First-principles data

cesium calcium magnesium fluoride Cs2CaMgF6 (Fm-3m) / HSE06 / calculated smallest valence-to-conduction band separation at the same k-point: 9.63 eV
NaPbTiRuO6 (Cm) / r²SCAN+rVV10 / calculated smallest valence-to-conduction band separation at the same k-point: 0.54 eV
magnesium manganese sulfide MgMnS2 (P222_1) / HSE06 / calculated smallest valence-to-conduction band separation at the same k-point: 3.36 eV
vanadium rhenium chloride VReCl6 (Pnnm) / PBE+U / calculated smallest valence-to-conduction band separation at the same k-point: 1.00 eV
copper vanadium nitride CuVN2 (I-42d) / HSE06 / calculated smallest valence-to-conduction band separation at the same k-point: 1.39 eV
Cu5Ti2I13 (P1) / HSE06 / calculated smallest valence-to-conduction band separation at the same k-point: 1.18 eV
MnSO4 (I4_1/amd) / r²SCAN+U / calculated smallest valence-to-conduction band separation at the same k-point: 5.48 eV
CsAgO (I4/mmm) / HSE06 / calculated smallest valence-to-conduction band separation at the same k-point: 2.75 eV
BiOBr (P213) / HSEsol / calculated smallest valence-to-conduction band separation at the same k-point: 3.51 eV / crystal density: 7.98 g cm⁻³ / ΔE vs. competing phases: 218 meV atom⁻¹; vs expt.: BiOBr (P4/nmm): smallest direct gap 3.0 eV (293 K, optical absorption); BiOBr (tetragonal, P4/nmm): density 8.08 g/cm³ (298 K)
BaSrTc2O6 (P4/mmm) / r²SCAN / calculated smallest valence-to-conduction band separation at the same k-point: 1.53 eV
Ruddlesden-Popper Sr2TiO4 (I4/mmm) / HSE06 / calculated smallest valence-to-conduction band separation at the same k-point: 3.72 eV
rubidium potassium sodium antimonide RbKNaSb (F-43m) / HSEsol / calculated smallest valence-to-conduction band separation at the same k-point: 1.39 eV / crystal density: 3.35 g cm⁻³ / ΔE vs. competing phases: 26 meV atom⁻¹
lithium beryllium fluoride Li2BeF4 (I-42m) / HSEsol / calculated smallest valence-to-conduction band separation at the same k-point: 10.50 eV / crystal density: 2.21 g cm⁻³ / ΔE vs. competing phases: 17 meV atom⁻¹
tetragonal TlF (P4/nmm) / HSE06 / calculated smallest valence-to-conduction band separation at the same k-point: 4.20 eV / crystal density: 7.69 g cm⁻³ / ΔE vs. competing phases: 10 meV atom⁻¹; vs expt.: TlF (orthorhombic, Pbcm): density 8.36 g/cm³
zinc chromium sulfide Zn3CrS4 (I222) / r²SCAN+rVV10 / calculated smallest valence-to-conduction band separation at the same k-point: 0.44 eV
hafnium manganese hydride HfMnH7 (R3m) / r²SCAN / calculated smallest valence-to-conduction band separation at the same k-point: 1.90 eV
AlPO4 tridymite (P6_3mc) / HSE06 / calculated smallest valence-to-conduction band separation at the same k-point: 7.13 eV
thallium tungsten oxide Tl2WO4 (P-3m1) / HSE06 / calculated smallest valence-to-conduction band separation at the same k-point: 4.41 eV
KBrO4 (I4_1/a) / HSE06 / calculated smallest valence-to-conduction band separation at the same k-point: 5.68 eV
LiAsTeSe (Cm) / HSE06 / calculated smallest valence-to-conduction band separation at the same k-point: 0.50 eV
Ba3Lu2W2O12 (P-4m2) / HSE06 / calculated smallest valence-to-conduction band separation at the same k-point: 3.96 eV
La2ZnN2I2 (I-4m2) / r²SCANh / calculated smallest valence-to-conduction band separation at the same k-point: 2.06 eV / crystal density: 5.93 g cm⁻³ / ΔE vs. competing phases: 50 meV atom⁻¹
potassium gold sulfide KAuS2 (C2/m) / r²SCAN / calculated smallest valence-to-conduction band separation at the same k-point: 1.45 eV
RbY2SbSe5 (Pm) / HSE06 / calculated smallest valence-to-conduction band separation at the same k-point: 1.93 eV
thallium bismuth selenide Tl3BiSe3 (R3m) / HSE06 / calculated smallest valence-to-conduction band separation at the same k-point: 1.33 eV
calcium tantalum fluoride CaTaF7 (P2_1/m) / HSE06 / calculated smallest valence-to-conduction band separation at the same k-point: 6.28 eV / crystal density: 4.01 g cm⁻³ / ΔE vs. competing phases: 10 meV atom⁻¹
palladium platinum fluoride PdPtF6 (R-3) / PBE / calculated smallest valence-to-conduction band separation at the same k-point: 1.02 eV
NaCdOF (P4/mmm) / HSE06 / calculated smallest valence-to-conduction band separation at the same k-point: 2.90 eV
NbRhSn half-Heusler / r²SCAN / calculated smallest valence-to-conduction band separation at the same k-point: 1.16 eV
thallium copper thorium selenide TlCuThSe3 (Cmcm) / HSE06 / calculated smallest valence-to-conduction band separation at the same k-point: 2.51 eV
Ca4Mn2As2Te3 (P-3m1) / HSE06 / calculated smallest valence-to-conduction band separation at the same k-point: 2.23 eV
Na2CrO3 (Fddd) / HSE06 / calculated smallest valence-to-conduction band separation at the same k-point: 2.58 eV